Calculated properties

1. Hf₂GeSi (Amm2): r2SCAN meta-GGA unscreened plasma energy of free electrons 3.50 eV, least unscreened plasma energy over polarisations 3.31 eV, lowest plasmon 18.91 eV, sunlight absorbed by an opaque piece 45 %, daylight through a 10 nm film 25 %, width of hyperbolic range 0.00 eV
2. MnIrO₄ (I4₁md): r2SCAN+U unscreened plasma energy of free electrons 1.74 eV, least unscreened plasma energy over polarisations 1.44 eV, lowest plasmon 9.91 eV, sunlight absorbed by an opaque piece 65 %, daylight through a 10 nm film 54 %, width of hyperbolic range 0.00 eV